## kesterite Cu<sub>2</sub>BeSnSe<sub>4</sub>, temperature: 300, grain: 20, mass of: Be, mass: 65.0
Boltzmann equation in r2SCAN+rVV10, with Be's mass set to 65 results
share of the lattice thermal conductivity that is tunnelling between modes at 300 K by the Boltzmann equation in r2SCAN, with one element's mass changed: 1.87 %
share of the heat-carrying phonons' scattering that is by four-phonon collisions at 300 K by the Boltzmann equation in r2SCAN, with one element's mass changed: 11.7 %
free path beyond which half of the heat is carried at 300 K by the Boltzmann equation in r2SCAN, with one element's mass changed: 137.1 nm
lattice thermal conductivity along a at 300 K by the Boltzmann equation in r2SCAN, with one element's mass changed: 6.30 W/(m K)
lattice thermal conductivity along b at 300 K by the Boltzmann equation in r2SCAN, with one element's mass changed: 6.30 W/(m K)
lattice thermal conductivity along c at 300 K by the Boltzmann equation in r2SCAN, with one element's mass changed: 6.21 W/(m K)

## MgHgCd<sub>2</sub>Se<sub>4</sub> (I-42m), temperature: 300, mass of: Hg, mass: 112.4
Boltzmann equation in r2SCAN+rVV10, with Hg's mass set to 112.4 results
share of the lattice thermal conductivity that is tunnelling between modes at 300 K by the Boltzmann equation in r2SCAN, with one element's mass changed: 6.76 %
share of the heat-carrying phonons' scattering that is by four-phonon collisions at 300 K by the Boltzmann equation in r2SCAN, with one element's mass changed: 33.2 %
free path beyond which half of the heat is carried at 300 K by the Boltzmann equation in r2SCAN, with one element's mass changed: 57.8 nm
lattice thermal conductivity along a at 300 K by the Boltzmann equation in r2SCAN, with one element's mass changed: 1.67 W/(m K)
lattice thermal conductivity along b at 300 K by the Boltzmann equation in r2SCAN, with one element's mass changed: 1.67 W/(m K)
lattice thermal conductivity along c at 300 K by the Boltzmann equation in r2SCAN, with one element's mass changed: 1.71 W/(m K)